Computed values

| compound | system | method | remark | result |
|---|---|---|---|---|
| reaction Rh(EtCp)(chd)* → Rh(cyclo[CH2CHCHCHCHCH])(EtCp)* + H* on Rh(111) | chd: 1,3-cyclohexadiene | harmonic transition-state theory on RPBE//rev-vdW-DF2 | - | lg(k_rev/s⁻¹) at 300 °C, site-normalised, unit coverages 0.2; log10 of the probability of reaction per surface impingement from the gas at 300 °C -13.8 |
| a-Al2O3/a-InGaZnO4 interface with a nearby oxygen vacancy | 5.1 Å into the amorphous Al2O3 from interface 2, total charge +2, reaction: H in the O vacancy + H on a nearby anion → the vacancy + H2 | HSE06 + transition-state theory with a kT/h prefactor | one path at one site in one model; not checked against measurements | log10(k_f/s⁻¹) with zero-point energy correction at 125 °C 1.2; log10(k_f/s⁻¹) with zero-point energy correction at 400 °C 6.2 |
| reaction Ni(EtCp)2* → Ni(EtCp)* + (EtCp)* on Al/Ni-terminated NiAl(110) | - | rev-vdW-DF2 | this method missed its lab check; the saddle is mainly another motion than the bond's breaking | forward activation barrier from the adsorbed reactant 0.75 eV; E_TS − E(gas-phase reactant) -0.28 eV |
| tetragonal PbTiO3(001) thin film (space group P4mm) with platinum (001) top and bottom electrodes shorted together | 17 cation planes thick, ending in TiO2, fcc Pt strained to fit the film, abrupt single-domain model, with Hf in place of all the outermost cations at its top interface, polarized away from the top interface | r2SCAN+rVV10 | not checked against measurements | film-center-to-bulk ratio of out-of-plane polarization 100 % |
| gas-phase dissociative ionization e⁻ + SiHMe → SiH + CH3⁺ + 2 e⁻ | - | r2SCAN-D4//ωB97X-D3(BJ) | not checked against measurements | thermochemical threshold E_th(0 K) 13.05 eV |
| F atom at the [1-210]-axis symmetric tilt grain boundary on the (10-12) plane of hcp Ru | lowest-energy interstitial site, one solute atom per 0.69 nm² | DFT-r2SCAN | this method missed its lab check | segregation energy relative to a substitutional site in bulk Ru (negative = favorable segregation) -0.74 eV |
| amorphous In-Ga-Zn oxide (In:Ga:Zn = 2:1:2) | metal with a share of the trapped electrons at interstitial H (charge -1; with two electrons trapped on metals) | LAK on r2SCAN geometries | such values missed their lab check; a learned potential made the glass; some sites may ionize in a larger cell; most sites include a lasting rearrangement of the glass; most sites are probably less stable than at charge +1 | absolute ⁶⁷Zn C_Q (mean of 9 sites where that metal is Zn) 21.5 MHz; smallest absolute ⁶⁷Zn NQCC (C_Q) of 9 sites with Zn in that position 12.3 MHz; ⁶⁷Zn C_Q magnitude (max of 9 Zn sites) 32.4 MHz; 1σ spread in the magnitude of C_Q(⁶⁷Zn) across 9 Zn sites 6.9 MHz |
| amorphous In-Ga-Zn oxide (In:Ga:Zn = 4:1:1) | In atom (bonded to 5 O at 2.04 to 2.21 Å), defect-free, quenched sample 1 | LAK on r2SCAN geometries | such values missed their lab check, which had only other elements; a learned potential made the glass | ¹¹⁵In nuclear quadrupole coupling constant (C_Q) 124 MHz |
| CaF2(111) surface | reaction Ca* + 2 F* + SiCl4(g) → Ca vacancy + CaFCl(g) + SiFCl3(g) at a top Ca atom (originally bonded to 7 F), 1.52 nm² supercell | rev-vdW-DF2//r2SCAN+rVV10 | r2SCAN+rVV10 missed its lab check on which materials etch | overall ΔE per removed atom 5.27 eV |
| intermediate in the aqueous cleavage of the Ga-P bond of GaCl2(H2O)-PH2 (a cluster model of GaP) by water | 3 further explicit waters, in pure water, hydrolysis; at this point: with the bond whole and no new group other than water on the metal | B3LYP-D4/C-PCM | - | Ga-P bond distance (bond to the leaving group) 2.625 Å |
| rearranged OH-bearing amorphous InGaZnO4 slab with 0.9 F atoms per nm² in place of OH | 1.16 nm² supercell | RPBE//r2SCAN+rVV10 | one patch of a glass that a learned potential made | vacuum level shift relative to the unmodified surface, referenced to the electrostatic potential deep in the slab 0.06 eV |
| wurtzite Al0.75Sc0.25N alloyed with Si at 8.33% of the metal sites and C at 8.33% of the non-metal sites | zero external stress, random alloy modelled by one Al32Sc12Si4C4N44 SQS | DFT (LDA) | the same calculation in r2SCAN+rVV10 missed its lab check | basal-plane high-frequency permittivity ε_∞,11, 3 ∥ c 5.44; extraordinary component of the high-frequency dielectric tensor, E ∥ c 5.72 |